AgGaTe2 (silver gallium telluride) in P21/c, (0 1 0) facet, 12.2 Å slab by r²SCAN => conduction band minimum below the vacuum level 3.94 eV
Ga3Al3AsSb5 in P3m1, neutral Ga-on-Sb antisite (site 1 of 5), 36-atom cell by r2SCANh (remark: doubtful) => net spin magnetic moment per cell 0.500 μB, maximum site-projected spin moment 0.063 μB